Q: What does Boltzmann equation in r2SCAN give for pyrochlore Sn₂La₂O₇ (temperature: 300)?
A: The r²SCAN-calculated mean κ_ph at 300 K is 7.46 W m⁻¹ K⁻¹, the smallest principal value of the lattice thermal conductivity tensor at 300 K from the Boltzmann transport equation with r²SCAN is 7.46 W m⁻¹ K⁻¹, the lattice thermal conductivity anisotropy ratio κ_max/κ_min at 300 K (BTE, r2SCAN) is 1.00, the average relative linewidth ⟨Γ/ω⟩ at 300 K from the r2SCAN phonon Boltzmann equation is 2.06 % and the proportion of κ_L due to wave-like phonon tunnelling at 300 K (Boltzmann equation, r2SCAN) is 5.68 %.

Q: What does Boltzmann equation in r2SCAN give for Cu2ZnSiTe2Se2 (space group P1) (temperature: 300)?
A: The r²SCAN-calculated mean κ_ph at 300 K is 5.45 W m⁻¹ K⁻¹, the smallest principal value of the lattice thermal conductivity tensor at 300 K from the Boltzmann transport equation with r²SCAN is 5.26 W m⁻¹ K⁻¹, the lattice thermal conductivity anisotropy ratio κ_max/κ_min at 300 K (BTE, r2SCAN) is 1.09, the average relative linewidth ⟨Γ/ω⟩ at 300 K from the r2SCAN phonon Boltzmann equation is 1.80 % and the proportion of κ_L due to wave-like phonon tunnelling at 300 K (Boltzmann equation, r2SCAN) is 1.61 %.